1. (110) tetragonal Au4 Ta1 surface [I4/mmm], 4.1 Å film: HSE12s (remark: doubtful) average DOS within approximately ±0.2 eV of the Fermi level 0.547 states/eV per atom
2. TlFeBr3 [Pnma], (010) surface, 5.7 Å film: HSE06 largest local magnetic moment (spin contribution) 3.692 μB
3. monoclinic N2 O1 Zr8 [C2/m], neutral V(Zr) (3-fold site), 33-atom cell, from the pure elements: r²SCAN+SOC (remark: doubtful: it includes the strain energy of another functional's geometry) E_form 4.3 eV
4. orthorhombic Ga2 Gd1 Pd2 Si1 [Cmmm]: PET-OMat-S (machine-learned potential) K0 108 GPa
5. (100) orthorhombic Cd1 S1 Te2 Zn2 surface [Imm2], 12.6 Å film: MGGAC E_vac − E_CBM 3.5 eV
6. rhombohedral Al4 Co3 Pt1 [R3]: r²SCAN Poisson's ratio νH in the Hill approximation 0.278, polycrystalline longitudinal elastic wave velocity vl 5.990 km/s, polycrystalline transverse sound velocity 3.321 km/s, Debye temperature from elastic constants 471.9 K
7. monoclinic Mo1 Se4 Ti1 [C2/m], 2D sheet, 2 layers: HSE03 average DOS within approximately ±0.2 eV of the Fermi level 0.377 states/eV per atom
8. Ba3SeTe2 [P-3m1]: r²SCAN0 calculated band gap Eg 3.2 eV